[HSE06] a regular Si-O bond near the interface of SiO2 on Si(001), 0.5 Å into the Si from interface 1, total charge 0, reaction: Si-O + H2O → Si-OH + H-O (remark: one path at one site in one model; not checked against measurements): energy of the reaction-path starting point relative to the neutral site and H₂O at infinite separation = -0.05 eV, relative energy of the transition state (zero: separated neutral site and H₂O gas molecule) = 1.46 eV, FS energy referenced to the separated reactants, neutral site and gas-phase H₂O = 0.75 eV